An yttrium-on-niobium substitution (YNb) in diniobium carbide (space group P-3m1) (on 1 of 18 sublattice sites) was studied in r2SCAN-L (remark: doubtful: it includes the strain energy of another functional's geometry), where its substitutional energy equals 1.42 eV.
A lead-on-germanium substitution (PbGe) in A15 Cr<sub>3</sub>Ge (on 1 of 8 sublattice sites) was studied in DFT (r2SCAN), where its substitutional energy equals 3.44 eV.
Within DFT (r2SCAN), Pb<sub>3</sub>SeTe<sub>2</sub>(010) (space group C2/c) (d<sub>slab</sub> = 6.7 Å) is found to have a surface formation energy of 0.52 J m⁻².
Within DFT (r2SCAN), Ba<sub>3</sub>CoCu<sub>2</sub>La<sub>6</sub> (space group P-31m) is found to have an electronic DOS in a window of about ±0.4 eV centered on the Fermi energy of 1.516 states/eV per atom and a maximum zone-centre phonon frequency ω<sub>max</sub> of the modelled cell of 137.5 cm^-1.
Within DFT (r2SCAN), an indium-on-hafnium substitution (InHf) in hafnium disilicide (space group C2/c) (on 1 of 10 sublattice sites) is found to have an electronic DOS in a window of about ±0.4 eV centered on the Fermi energy of 0.268 states/eV per atom.
Within DFT (r2SCAN), Cd substituting for Au (9-fold site) in SrAu4Zn6 (space group P-6m2) (8.33% Cd) is found to have an electronic DOS in a window of about ±0.4 eV centered on the Fermi energy of 0.349 states/eV per atom.
A nickel-on-gallium substitution (NiGa) (site 2 of 2) in beta-gallium(III) selenide (space group Cc) (on 1 of 12 sublattice sites) was studied in hybrid DFT (HSE06) (remark: doubtful), where its calculated largest spacing between adjacent energy levels near the Fermi level equals 0.884 eV. In experiments on undoped Ga2Se3 (β, Cc), the band gap is 1.98 eV (300 K, electrical).
Within PBEsol+D3(BJ), the (10-10) surface of CsMgBr3 (space group P63/mmc) (13.1 Å film) is found to have an ionization potential of 5.62 eV.
Within GAM, Ge<sub>3</sub>Te<sub>4</sub>(110) (space group C2/m) (d<sub>slab</sub> = 11.4 Å) is found to have a calculated band gap of 0.00 eV.
Within r2SCAN-L, La2Ni4AuSb3 (space group P-4m2) is found to have an electronic DOS in a window of about ±0.4 eV centered on the Fermi energy of 0.583 states/eV per atom.
Within DFT (PBEsol), Hf5Se4 (space group I4/m) is found to have a bulk elastic modulus of 97 GPa.
Within DFT (r2SCAN), a neutral Ga vacancy in Fe3Ga (space group Pm-3n) (32-atom cell) is found to have an electronic DOS in a window of about ±0.4 eV centered on the Fermi energy of 0.646 states/eV per atom, a spin polarization near E<sub>F</sub> of -44.64 %, a total spin moment m<sub>s</sub> of the cell of 62.12 μ_B and a maximum site-projected spin moment of 2.810 μ_B.
Within r2SCAN+rVV10, AlCuSeTe(010) (space group Cc) (d<sub>slab</sub> = 16.3 Å) is found to have an E<sub>vac</sub> − E<sub>CBM</sub> of 3.79 eV.
ordered Sn<sub>0.5</sub>Si<sub>2</sub>Ge<sub>1.5</sub>C(100) (space group Imm2) (d<sub>slab</sub> = 3.5 Å) was studied in hybrid DFT (HSE06), where its ionization potential equals 5.40 eV.
Within SOGGA, a neutral P vacancy (site 1 of 6) in GaB2P3 (space group Cm) (24-atom cell) (remark: doubtful: the moment doesn't fit the electron count, so bands are partly filled on this k-mesh) is found to have a total spin moment m<sub>s</sub> of the cell of 0.878 μ_B and a maximum site-projected spin moment of 0.235 μ_B.
Within N12, a tellurium-on-bromine substitution (TeBr) (site 4 of 5) in Br<sub>10</sub>NiY<sub>6</sub> (space group P-1) (on 1 of 20 sublattice sites) (remark: doubtful: it includes the strain energy of another functional's geometry) is found to have a substitutional energy of 1.54 eV.
CrRh<sub>2</sub>Te<sub>4</sub>(001) (space group C2/m) (d<sub>slab</sub> = 17.8 Å) was studied in PBEsol+DMFT, where its largest screened d-shell local moment in the paramagnetic phase equals 3.468 μ_B and its maximum equal-time d-shell moment equals 3.688 μ_B.
A phosphorus-on-sulfur substitution (PS) in ordered Cd<sub>0.5</sub>Zn<sub>0.5</sub>S<sub>0.5</sub>Se<sub>0.5</sub> (space group P-4m2) (on 1 of 8 sublattice sites) was studied in DFT (r2SCAN), where its substitutional energy equals 2.43 eV.
Within DFT (r2SCAN), a (101) surface slab of AlFe<sub>3</sub>V<sub>2</sub> (thickness ≈ 11 Å, indexed as {310} in the underlying cubic cell, Ni substituted for the outermost Fe) (remark: doubtful) is found to have an electronic DOS in a window of about ±0.2 eV centered on the Fermi energy of 0.729 states/eV per atom, a spin polarization near E<sub>F</sub> of -10.89 % and a maximum site-projected spin moment of 2.725 μ_B.
Within DFT (r2SCAN), Ge<sub>2</sub>Ni<sub>3</sub>Sc<sub>2</sub> (space group Cm) is found to have an electronic DOS in a window of about ±0.4 eV centered on the Fermi energy of 0.618 states/eV per atom.
A (101) surface slab of AlRh<sub>5</sub> (parent-cubic {331} orientation, with a thickness of about 11 Å) was studied in DFT (PBEsol), where its vacuum work function equals 4.66 eV.
CuMo<sub>4</sub>Nb<sub>5</sub>(101) (space group P4/mmm) (d<sub>slab</sub> = 9.4 Å) was studied in DFT (r2SCAN), where its mean NN distance equals 2.638 Å, its slab thickness between the outermost nuclei equals 8.478 Å and its smallest interatomic separation equals 2.515 Å.
Within r2SCAN+D3(BJ)-ATM+SOC, a nanosheet of HfSe<sub>6</sub>SnTa (space group Cm) (2L) is found to have a calculated band gap of 0.00 eV.
AsNaS<sub>2</sub>(100) (space group C2/c) (d<sub>slab</sub> = 13.2 Å) was studied in r2SCAN+rVV10, where its ionization potential equals 5.16 eV.